Calculations on orthorhombic RbBa2PaO5 (Immm) with HSE06 yield a calculated smallest valence-to-conduction band separation at the same k-point of 4.69 eV, a calculated Eg (with SOC) of 4.17 eV and a calculated min. direct gap (incl. SOC) of 4.45 eV.
Calculations on monoclinic Na2CaZn2S4 (C2/m) with r²SCAN yield a calculated smallest valence-to-conduction band separation at the same k-point of 2.89 eV.